Ga2NTi6 (space group I4/mmm) / r2SCAN / magnitude of the N quadrupole coupling constant 0.051 MHz / highest-frequency N NQR line 0.038 MHz
BaH8Mo2 (space group Cm) / r2SCAN / magnitude of the Mo quadrupole coupling constant 5.95 MHz / highest-frequency Mo NQR line 1.63 MHz
C10H13IO5S (space group P-1) / r2SCAN+rVV10 / magnitude of the I quadrupole coupling constant 913 MHz / highest-frequency I NQR line 273 MHz
MnPd3V (space group C2/c) / r2SCAN / magnitude of the Mn quadrupole coupling constant 7.62 MHz / highest-frequency Mn NQR line 2.02 MHz
C10H10AuN2O2S8 (space group P21/c) / r2SCAN+rVV10 / magnitude of the O quadrupole coupling constant 10.3 MHz / highest-frequency O NQR line 2.74 MHz
I6K2O18Zr (space group R-3) / r2SCAN / magnitude of the Zr quadrupole coupling constant 3.92 MHz / highest-frequency Zr NQR line 1.18 MHz / V_zz at the I nucleus -58.1 ×10²¹ V/m² / asymmetry parameter η of the I EFG tensor 0.39 / magnitude of the I quadrupole coupling constant 967 MHz / highest-frequency I NQR line 282 MHz
GaI6In2La (space group R3) / r2SCAN+rVV10 / magnitude of the Ga quadrupole coupling constant 3.06 MHz / highest-frequency Ga NQR line 1.53 MHz
HgKSbTe3 (space group Cmc2_1) / r2SCAN+rVV10 / magnitude of the Sb quadrupole coupling constant 17.7 MHz / highest-frequency Sb NQR line 5.29 MHz